We ran DFT (r2SCAN) on Ba3Pt2Au4 in C2/m and found that its mean Bader basin volume V_Bader of Ba is 25.8 Å³, its mean Bader basin volume V_Bader of Pt is 28.9 Å³ and its mean Bader basin volume V_Bader of Au is 28.1 Å³. We ran DFT (r2SCAN) on CaLaMgSn in F-43m and found that its mean Bader basin volume V_Bader of Ca is 16.0 Å³, its mean Bader basin volume V_Bader of La is 28.8 Å³, its mean Bader basin volume V_Bader of Mg is 26.7 Å³ and its mean Bader basin volume V_Bader of Sn is 46.7 Å³.